First-principles data

## hydrogen interstitial in melt-quenched amorphous InGaZnO₄ (270 K/ps), S5 (168-atom structural model)
DD-PBE0 results
remark: a learned potential made the glass; the activation energy is too high, to judge by measurements
E_m (long-range, from the deepest site), q = +1: 1.03 eV

## H interstitial in amorphous SnO₂, S1 (156-atom structural model)
r2SCAN results
remark: a learned potential made the glass; the activation energy is too high, to judge by measurements on In-Ga-Zn oxides
E_m (long-range, from the deepest site), q = +1: 1.32 eV

## amorphous indium titanium oxide (In:Ti = 5:1 in atomic ratio) with interstitial hydrogen, S2 (155-atom structural model)
DD-PBE0 results
remark: a learned potential made the glass; the activation energy is too high, to judge by measurements on In-Ga-Zn oxides
E_m (long-range, from the deepest site), q = +1: 1.54 eV

## amorphous indium magnesium oxide (In:Mg = 5:1 in atomic ratio) with interstitial hydrogen, S4 (145-atom structural model)
HISS results
remark: a learned potential made the glass; the activation energy is too high, to judge by measurements on In-Ga-Zn oxides
E_m (long-range, from the deepest site), q = +1: 1.24 eV

## amorphous indium silicon oxide (In:Si = 5:1 in atomic ratio) with interstitial hydrogen, S4 (155-atom structural model)
DD-PBE0 results
remark: a learned potential made the glass; the activation energy is too high, to judge by measurements on In-Ga-Zn oxides
E_m (long-range, from the deepest site), q = +1: 1.38 eV